compound & space group & case & method & remark & result \\
\hline
4H-SiC & P63mc, No. 186 & F_C-V_Si associate, 4H polytype, charge -2, spin 1/2, on the hexagonal site of Si and the quasi-cubic site of C, about C1 symmetry, nucleus: F with 1 Si at 1.63 Å, part of the defect, 2.75 Å from the atom with the most spin & PBEsol on HSE06 geometries & in a test radical the isotropic part was over 25% off the all-electron value & isotropic ¹⁹F hyperfine coupling a 19.3 MHz; axial ¹⁹F hyperfine coupling b (A∥ = a + 2b) 12.1 MHz \\
quartz (SiO2) & P3221, No. 154 & F_O-V_Si associate, charge -2, spin 1/2, about C1 symmetry, nucleus: F with 1 Si at 1.57 Å, part of the defect, 2.68 Å from the atom with the most spin & HSE06 & HSE06, which gave the structure, may spread the hole too far; in a test radical the isotropic part was over 25% off the all-electron value & isotropic ¹⁹F hyperfine coupling a -12.1 MHz; axial ¹⁹F hyperfine coupling b (A∥ = a + 2b) 2.36 MHz \\
theta-Al2O3 & - & F_O, charge 0, spin 1/2, on the O site with 3 Al at a mean 1.79 Å, about Cs symmetry, nucleus: F with 3 Al at 1.81 to 1.98 Å, part of the defect, 1.97 Å from the atom with the most spin & DD-PBE0 on HSE06 geometries & this charge is never the stable one & isotropic ¹⁹F hyperfine coupling a 1736 MHz; axial ¹⁹F hyperfine coupling b (A∥ = a + 2b) 116 MHz; net spin on the atom (in its Voronoi cell) 0.110 electrons \\
polar orthorhombic HfO2 & Pca21, No. 29 & F_O, charge 0, spin 1/2, on the O site with 3 Hf at a mean 2.10 Å, about C1 symmetry, nucleus: F with 3 Hf at 2.19 to 2.28 Å and 1 O at 2.49 Å, part of the defect, 2.19 Å from the atom with the most spin & HSE06 & this charge is never the stable one; the electron may be partly the host's own; in a test radical the isotropic part was over 25% off the all-electron value & isotropic ¹⁹F hyperfine coupling a -4.29 MHz; axial ¹⁹F hyperfine coupling b (A∥ = a + 2b) 3.28 MHz \\